{"formula": "IrTeBr", "sg": "C2/m, no. 12", "xc": "hybrid DFT (HSE06)", "calculated minimum direct energy gap [eV]": 1.50}